Simulation summary

compound, space group, case, functional, result
Be2SnSiAs4, I-4, "Bi substituting for As, 25% Bi", HSE06, a 5.626 Å; unit cell dimension c 11.26 Å; average bond length at the dopant site (4 nearest neighbors) 2.606 Å; volume change per atom 8.967 %
Ag5Al, #123, -, r²SCAN, a 2.913 Å; unit cell dimension c 11.96 Å
SrCaZn2Sn2, P3m1, "Ba substituting for Sr, 1 in 4", PBEsol, a 4.653 Å; unit cell dimension c 7.977 Å; average bond length at the dopant site (14 nearest neighbors) 3.560 Å; volume change per atom 2.485 %
WC-type niobium nitride, -, "substitutional platinum on the niobium site, sublattice concentration 1/18", r²SCAN, a 2.961 Å; unit cell dimension c 2.875 Å; average bond length at the dopant site (6 nearest neighbors) 2.411 Å; volume change per atom 0.487 %